Simulation summary

crystal; system; method; remark; result
isolated neutral Tc–Tl atom pair; lowest state found, referenced to the free atoms; scalar-relativistic LDA; "not checked against measurements; lacks spin-orbit coupling, which matters here"; "two-body interaction energy at 1.8 Å separation 7.788 eV; two-body interaction energy at 2 Å separation 1.286 eV; two-body interaction energy at 2.2 Å separation -1.366 eV; two-body interaction energy at 2.4 Å separation -2.239 eV"
clean W(110); one impact of a neutral 50 eV Ar atom, perpendicular incidence, nominal impact point 0.1 Å from the topmost W, incidence axis 0.10 Å from W in the top layer and 1.48 Å from W 2.1 Å below that layer, Ts = 0 K; r2SCAN molecular dynamics; "not checked against measurements; one trajectory, not a mean"; "kinetic energy of the reflected argon atom 23.82 eV; ratio of outgoing to incoming kinetic energy for scattered argon 47.6 %; θ_out of reflected Ar w.r.t. the surface normal 11 deg; scattering angle θ of reflected argon (from the direction of incidence) 169 deg"
Al+Ta co-substituted HfO2 with the tetragonal P42/nmc structure (cation-site fractions: 6.25% Al, 6.25% Ta); relaxed lattice parameters and positions (zero stress), one Hf28Al2Ta2O64 SQS, no configurational averaging; DFT (LDA); "not checked against measurements; the tetragonal cell is distorted, and is tetragonal only on average"; mean optical dielectric constant 5.09
half-OH, half-H terminated Si(100)-(2×1) surface (one of each per dimer, every OH on the same side of the row) with Cl in place of 2.5 OH per nm²; removal of one surface atom as SiCl2(g), 1.18 nm² slab cell; HSE06//r2SCAN+rVV10; "not checked against measurements; an upper bound"; energy required for removal at the least strongly held site found, any ligands being taken from the surface 5.35 eV
amorphous Ga-Zn oxide (Ga:Zn = 1:1); "O atom (bonded to 1 Ga and 2 Zn; 3.12 Å from the defect) at an O vacancy (charge 0; the missing O was bonded to 2 Ga and 2 Zn; nearest metals Zn at 1.7 Å, Ga at 1.8 Å, Ga at 1.8 Å, Zn at 2.6 Å and Zn at 3.1 Å)"; LAK on r2SCAN geometries; "such values missed their lab check; a learned potential made the glass; the sign means little, as η is near 1"; NQCC C_Q for ¹⁷O -4.39 MHz
clean Mo(110); "reaction [O]* + Mo(CO)6 → [O]Mo(CO)5* + CO at a full inhibitor layer of pivalic acid (bound by tBuCOOH → C5H9O* + O* + ½ H2; 2.6 per nm²), cell footprint 1.54 nm², gas pressure set to 10 Pa"; transition-state theory on optB88-vdW//r2SCAN+rVV10; "not checked against measurements; no saddle was found; the products lie above the transition state; with estimated vibrations"; lg(rf / s⁻¹) per site, reverse reaction excluded, T = 250 °C -10.4
CuAu-I GaAlAs2; silver-on-aluminum substitution, ordered alloy; DD-RSH-CAM; may be too deep; "zero-phonon transition energy for electron capture by the q = -1 defect 1.14 eV; lattice relaxation energy for electron capture by the -1 charge state 0.14 eV; mean phonon energy Eph for capture of an electron by the -1 charge state 33 meV; Huang–Rhys factor S (lower bound, electron capture, q = -1) 4.2; classical electron capture barrier for charge state -1 1.85 eV; photoluminescence peak energy for radiative recombination of a conduction-band electron with the defect in charge state -1 1.00 eV"
CH2CHCHCHCHCHCC adsorbed on Cu(111); -; r2SCAN+rVV10//rev-vdW-DF2; the same calculation in rev-vdW-DF2 missed its lab check; formation energy w.r.t. CH4(g) + H2(g) 11.07 eV
beta-silicon nitride; carbon-on-silicon substitution complexed with a boron-on-silicon substitution, charge 0, spin 1/2, about C1 symmetry, nucleus: C with 3 N at 1.34 to 1.44 Å, part of the defect, 2.57 Å from the atom with the most spin; r2SCAN on HSE06 geometries; in a test radical the isotropic part was over 25% off the all-electron value; "isotropic ¹³C hyperfine coupling constant 0.35 MHz; dipolar ¹³C hyperfine coupling constant T (A∥ = a_iso + 2T) 0.84 MHz"
the gas-phase reaction Bi(OH)2 → Bi(OH) + OH; -; a collision-limit estimate on ωB97M-V//PBE0-D3(BJ); not checked against measurements; "upper-bound log10 k(p→∞) at 200 °C, with k in s⁻¹ -11.9; upper-bound log10 k(p→∞) at 300 °C, with k in s⁻¹ -7.0; upper-bound log10 k(p→∞) at 400 °C, with k in s⁻¹ -3.5"
hydroxylated m-ZrO2(-111) with 4.5 × 10¹⁴ bridging OH/cm²; reaction O-H* + HfCp(OMe)3 → O-Hf(C5H5)(OMe)2* + MeOH (HfCp(OMe)3 = (cyclopentadienyl)trimethoxohafnium), in-plane cell area 1.33 nm²; ωB97M-V//r2SCAN+rVV10; "r2SCAN+rVV10 missed its lab check on barriers; a lower path may exist; includes a rearrangement of the surface"; Ea from the adsorbed state 1.21 eV
gaseous HSO2⁻; singlet, anion of: hydridodioxosulfur; ωB97X-D3(BJ); -; "harmonic frequency 1 of 6 (lowest to highest) 473 cm^-1; harmonic frequency 2 of 6 (lowest to highest) 1033 cm^-1; harmonic frequency 3 of 6 (lowest to highest) 1062 cm^-1; harmonic frequency 4 of 6 (lowest to highest) 1074 cm^-1; harmonic frequency 5 of 6 (lowest to highest) 1145 cm^-1; harmonic frequency 6 of 6 (lowest to highest) 2077 cm^-1"